First-principles data

Formula & Space group & Case & Theory & Remark & Core-level Se 3d binding-energy shift (relative to the perfect crystal) [eV] \\
\hline
2H-WSe2 & P63/mmc & N on Se's site next to a vacancy of Se, 2H polytype, at the measured lattice, charge +1, atom: Se with 3 W at 2.50 to 2.55 Å, 3.2 Å from the defect & PBEsol ΔSCF on r2SCAN geometries & such values missed their lab check, which had only other elements & 0.46 \\